{"formula": "amorphous SiO2 with 4.1 OH per nm²", "case": "MoO2Cl2 adsorbed on a full inhibitor layer of butyl(dimethylamino)dimethylsilane (bound by SiMe2(nBu)(NMe2) + H* → SiC6H15* + C2H7N; 2.1 per nm²), less one molecule per cell,, 1.45 nm² cell", "xc": "transition-state theory on ωB97M-V//r2SCAN+rVV10", "remark": "not checked against measurements; one patch of a glass that a learned potential made; the slab has a lower form; with estimated vibrations", "Arrhenius E_a for molecular desorption at 400 °C [eV]": 0.53, "log10 of the rate constant for non-dissociative desorption in s⁻¹ at 250 °C": 11.3, "log10 of the rate constant for non-dissociative desorption in s⁻¹ at 400 °C": 12.5, "log10 of the rate constant for non-dissociative desorption in s⁻¹ at 550 °C": 13.2}